interfacial Si dangling bond (C₃ back-bonds) at nitrided SiO$_{2}$ on polar 4H-SiC, 0.7 Å into the 4H-SiC from interface 1, the Si face, (0001), of 4H-SiC against nitrided SiO2, total charge +1, reaction: Si-H + H on an anion → bare Si + H2; DFT (r2SCAN) (remark: one path at one site in one model; the same calculation in HSE06 missed its lab check); energy of the initial state relative to the neutral dangling bond alone, H2 in the gas and a hole at the valence edge of 4H-SiC -2.24 eV; energy of the transition state relative to the neutral dangling bond alone, H2 in the gas and a hole at the valence edge of 4H-SiC -1.16 eV; energy of the final state relative to the neutral dangling bond alone, H2 in the gas and a hole at the valence edge of 4H-SiC -1.24 eV